Calculated properties

We ran r²SCAN+rVV10 on PbSn2As2 (space group No. 166) and found that its computed band gap with spin-orbit coupling is 0.00 eV.

We ran DFT-HSE06 on CdBeS2 (space group No. 33) and found that its computed least direct gap is 3.60 eV and its computed band gap with spin-orbit coupling is 3.59 eV.